{"formula": "H–Si(100)(2×1) with one Si–H bond per dimer atom", "case": "band of the C-H stretch of CH3 bonded to N (one mode per cell) at the reacting site after the step Si-H* + Hf(NEtMe)4 → Si-NEtMe* + HfH(NEtMe)3, cell area 1.2 nm²", "xc": "PBEsol", "remark": "the product may have lower forms", "mean length of the stretching bonds [Å]": 1.106}
{"formula": "hydroxylated (101) face of α-cristobalite SiO2 with 4.9 OH nm⁻² present as single silanols", "case": "band of the O-H stretch of hydrogen-bonded OH bonded to Hf and Si (one mode per cell) at the reacting site after the step O-H* + HfBr4 → O-HfBr3* + HBr, cell area 1.6 nm²", "xc": "PBEsol", "remark": "the product may have lower forms", "mean length of the stretching bonds [Å]": 0.999}